Simulation summary

compound	space group	case	method	density of states within about 0.2 eV of the Fermi energy [states/eV per atom]	DOS spin polarization near E_F [%]	largest on-site spin moment [Bohr magnetons]
V3GaO6	R3	on the lattice of ScV3O6	GGA-PBEsol	0.743	99.71	1.633